hydroxyl-terminated alpha-Al2O3(1-102) with 4.1 terminal and 4.1 bridging OH groups per square nanometer, surface Al atom (bonded to 5 O, and to Br of the adsorbate; 1.6 Å below the adsorbate-free surface's top heavy atom) beside reacted HBr (split into Br (on Al) and H (on O)), adsorbed at a surface density of 0.82 × 10¹⁴ per cm² | r2SCAN+rVV10 (remark: other products may be lower) | shortest bond length Al-O: 1.86 Å | longest bond length Al-O: 2.04 Å | bond length Al-Br (to the adsorbate): 2.44 Å